First-principles data

Crystal & System & Functional & Remark & (2+/1+) CTL below the CBM [eV] & (2+/1+) CTL above the VBM [eV] \\
\hline
self-trapped-hole peroxide state (q = +2) in low-density amorphous InGaZnO4 (ρ = 4.75 g/cm³) & on atoms within a few Å of an O site at the top of the valence band, originally bonded to Zn at 1.92 Å, Zn at 1.94 Å, In at 2.12 Å & DFT (r2SCAN) & a learned potential made the glass; not checked against measurements, and a related check on crystals missed; a single hole may be bound too weakly; one site in one model; includes a lasting rearrangement of the glass; the holes would rather be in the valence band & 1.57 & -0.13 \\